Simulation summary

formula  space group  case  theory  remark  result
O-O dimer formed by self-trapped holes (peroxide, defect charge +2) in a-InGaZnO<sub>4</sub> at a reduced mass density of 5.24 g/cm³  -  mean of sites at the valence band edge, Fermi level at the conduction band edge, with respect to the perfect film  DD-PBE0  a learned potential made the glass; not checked against measurements, and a related check on crystals missed  ΔE<sub>f</sub> (charge +2) 4.82 eV
C at the coincidence interface of Cu(111) with N-terminated wurtzite AlN(000-1)  -  one solute atom per 0.72 nm², matched at 13:9 surface cells, rotated by 13.9°, AlN strained by -2.2% and -2.2%  r²SCAN  not checked against measurements; an idealized interface, with no sites tried inside the AlN  min E<sub>seg</sub> vs. interstitial solute in bulk Cu (E<sub>seg</sub> < 0: segregation favored) -0.58 eV
amorphous HfO<sub>2</sub> with 6.7×10¹⁴ OH/cm²  -  reaction MoF6 → MoF5* + F* (with one of the surface's O pulled off it and onto the Mo in the product's settled form), lateral cell area 1.19 nm², under 10 Pa of gas  transition-state theory on r2SCAN+rVV10  this method missed its lab check on sticking probabilities; a higher saddle may lie on the way; one patch of a glass that a learned potential made; other bonds change too  log10(k_−1/s⁻¹) for the reverse step at 250 °C 1.5; log10 of the reaction probability per impingement at T = 250 °C 0.0
Hf-doped Sr<sub>3</sub>Ti<sub>2</sub>O<sub>7</sub> (Ruddlesden-Popper phase, 2 Ti replaced per 2 formula units)  -  lowest arrangement found, stress-free, space group Cc, the ideal Ruddlesden-Popper cell's axes a ≤ b  r2SCAN+rVV10  this method missed its lab check; the cell is polar, so this may be a frozen ferroelectric's response  soft-mode frequency along the a axis 80 cm-1; soft-mode frequency along the b axis 80 cm-1; soft TO mode frequency for E ∥ c 221 cm-1; relative contribution of the soft mode to the lattice dielectric constant along a 0.12; soft-mode fraction of the ionic dielectric constant along b 0.12; proportion of the ionic dielectric response along c arising from the soft phonon 0.17
gaseous SiFBr2⁻  -  singlet, anion of: dibromofluorosilyl radical  ωB97X-D3(BJ)  -  harmonic wavenumber of normal mode 1 of 6 in order of increasing frequency 95 cm-1; harmonic wavenumber of normal mode 2 of 6 in order of increasing frequency 178 cm-1; harmonic wavenumber of normal mode 3 of 6 in order of increasing frequency 210 cm-1; harmonic wavenumber of normal mode 4 of 6 in order of increasing frequency 322 cm-1; harmonic wavenumber of normal mode 5 of 6 in order of increasing frequency 362 cm-1; harmonic wavenumber of normal mode 6 of 6 in order of increasing frequency 754 cm-1
the reaction AlHCl2* → AlCl2* + H* on Al-terminated Al3Ta(110)  -  -  rev-vdW-DF2  this method puts whole depositions too far uphill  reaction energy at infinite separation of the adsorbed species 0.69 eV
the reaction CCHCH(C)O* → CCHO* + CHC* on Ir(211)  -  -  RPBE//rev-vdW-DF2  -  forward activation barrier from the adsorbed reactant 0.59 eV
adsorbate layer of NH<sub>2</sub> on Al<sub>3</sub>Ti(110) with Al termination  -  cell cross-section 1.4 nm^2  rev-vdW-DF2  the surface itself rearranges  work function at an adsorbate density of 8.6 nm⁻² 2.47 eV; work function at an adsorbate density of 10.0 nm⁻² 2.44 eV; layer-averaged Bader charge of the adsorbates at a surface density of 10.0 nm⁻² -0.91 e; work function at an adsorbate density of 11.4 nm⁻² 2.37 eV; layer-averaged Bader charge of the adsorbates at a surface density of 11.4 nm⁻² -0.90 e
CaHfO<sub>3</sub> crystallized in a perovskite lattice  -  P21/m phase, (001) film, biaxial strain of +3%  r2SCAN+rVV10  not checked against measurements  energy cost of straining the stress-free cell 124.1 meV per formula unit; average in-plane normal stress (positive in tension) 10.1 GPa
sublimation Ga2(C7H17N2)2Cl2H2(s) → Ga2(C7H17N2)2Cl2H2(g) (C7H17N2 has SMILES CN(C)CC(C)(C)C[NH-])  -  molecular crystal, SG P21/c, 2 f.u./primitive cell  rev-vdW-DF2  this method missed its lab check on differences between like compounds; this functional's sublimation energies depend on the pseudopotentials  static energy of sublimation ΔE<sub>sub</sub>, phonons and molecular vibrations excluded 153.0 kJ/mol; heat of sublimation at 298 K (approximated as static energy − 2RT) 148.1 kJ/mol; intermolecular cohesive energy (molecules fixed in their crystal conformation) 156.7 kJ/mol; negative of the intramolecular strain energy in the crystal -3.7 kJ/mol
gaseous WCl2(OH)⁻  -  triplet, anion of: dichloro(hydroxo)tungsten  PBE0-D3(BJ)//ωB97X-D3(BJ)  a ground state's spin is unsure  quintet–triplet electronic energy gap (E<sub>Q</sub> − E<sub>T</sub>) -0.08 eV
reaction Rh(CH2CHCH2)(CO)2(g) + 2 H2O(g) → Rh(s) + 2 CO2(g) + 3/2 C2H2(g) + 3 H2(g)  -  -  RPBE//rev-vdW-DF2  this method missed its lab check, putting depositions too far uphill  ΔE<sub>elec</sub> of reaction 3.12 eV; Gibbs free energy change at 200 °C for gaseous reactants and products each at 1 bar 0.58 eV; Gibbs free energy change at 300 °C for gaseous reactants and products each at 1 bar 0.18 eV; Gibbs free energy change at 400 °C for gaseous reactants and products each at 1 bar -0.23 eV
gaseous Ir(C5Me5)⁻  -  quartet, anion of: (pentamethylcyclopentadienyl)iridium  ωB97M-V//ωB97X-D3(BJ)  -  electronic energy of the doublet relative to the quartet 0.66 eV
amorphous mixed oxide of indium, gallium and zinc in the atomic proportions 10:1:1  -  O atom (bonded to 3 In; 2.99 Å from the defect) at an O vacancy (charge +2; the missing O was bonded to 3 In; nearest metals In at 1.7 Å, In at 2.3 Å, In at 2.4 Å, In at 3.1 Å and In at 3.3 Å)  r²SCAN  not checked against measurements; a learned potential made the glass; includes a lasting rearrangement of the glass; without the cell's charged background, about 0.2 eV higher per unit of positive charge; with the core hole its sign may differ  O 1s BE shift (initial state only) vs. mean O BE of the defect-free film -0.32 eV; ΔE<sub>B</sub>(O 1s, initial state) with respect to the same site in the defect-free cell 0.12 eV
macedonite (PbTiO<sub>3</sub>)  -  point defect Co<sub>Ti</sub>  HSE06  a further charge may be stable; this method missed its lab check  max. stable charge state q 0.00 e; lowest stable defect charge state -2 e
bare Mo(110)  -  phenylphosphonic acid adsorbed, 1.12 nm² cell  RPBE//r2SCAN+rVV10  not checked against measurements  E<sub>ads</sub> of the molecule (negative = bound) -1.43 eV
restructured a-Si<sub>3</sub>N<sub>4</sub> with NH<sub>2</sub> and NH groups after substituting Br for 3.4 NH<sub>2</sub> groups per nm²  -  1.16 nm^2 surface supercell  r2SCAN+rVV10  a rebuilt layer, which a real surface needn't reach; one patch of a glass that a learned potential made  number of broken back bonds per cell 1
gaseous Co(CO)2(NO)(NH3)⁺  -  doublet, cation of: amminedicarbonyl(nitrosyl)cobalt  ωB97X-D3(BJ)  -  shortest centre–ligand Co–C bond distance 1.937 Å; longest Co–C distance from the central atom to a ligand 1.965 Å; shortest centre–ligand Co–N bond distance 1.822 Å; longest Co–N distance from the central atom to a ligand 2.093 Å; C–Co–C valence angle 98 degrees; θ<sub>min</sub>(C–Co–N) 100 degrees
gas-phase dissociation GeH2MeCl⁻ → GeH2Cl⁻ + CH3  -  -  ωB97M-V//ωB97X-D3(BJ)  not checked against measurements; the ion is at best metastable; a dipole-bound anion wouldn't show in this basis  0 K dissociation energy 1.01 eV
Ta6Zn7  R-3m  r2SCAN structure  HSE06  -  (ρ₀λ)_a, constant mean free path 45.9 ×10⁻¹⁶ Ω m²; (ρ₀λ)_c, constant mean free path 21.3 ×10⁻¹⁶ Ω m²; ratio λ/⟨σ⟩ of mean free path to direction-averaged conductivity (constant λ) 33.1 ×10⁻¹⁶ Ω m²
SiH<sub>4</sub> adsorbate on a fluorinated α-Al<sub>2</sub>O<sub>3</sub>(0001) slab, 15.3 bridging F atoms/nm²  -  intact molecule, surface coverage 0.73 nm^-2  r2SCAN+rVV10  -  Bader net charge on the adsorbed molecule or its fragments 0.02 e; adsorption-induced vacuum level shift 0.01 eV
interstitial N at the metastable form of the coincidence interface of Si-terminated NiSi2(111) with N-terminated TiN(111)  -  Γ = 1/0.88 atoms/nm², 7:12 interface supercell, twisted by 10.9°, TiN lattice strained -2.8% and -2.8%  r²SCAN  this method missed its lab check; an idealized interface, with no sites tried inside the TiN; the clean interface may be only metastable; the conductor would break within itself first; the fracture surfaces are metastable  ΔW<sub>sep</sub> per solute atom (Rice-Wang), solute on the NiSi<sub>2</sub> fracture surface, negative for embrittlement -0.26 eV; solute effect on work of separation, ΔW<sub>sep</sub> per unit area, solute on the NiSi<sub>2</sub> cleavage surface -0.05 J m-2
electron-attachment-induced NH<sub>2</sub> loss from gas-phase WO(NH<sub>2</sub>)<sub>2</sub> giving WO(NH<sub>2</sub>)⁻  -  -  PBE0-D3(BJ)//ωB97X-D3(BJ)  not checked against measurements; a ground state's spin is unsure  reaction threshold energy from thermochemistry at 0 K 3.35 eV
gas-phase silylation reaction RhCl(PF3)2 + SiH4 → Rh(SiH3)(PF3)2 + HCl  -  -  ωB97X-D3(BJ)  -  molar activation entropy from infinitely separated reactants along the singlet reaction path at 1 bar and 298 K -143.1 J/(mol K); ΔE<sub>ZPE</sub> (singlet TS minus separated reactants) -3.2 kJ/mol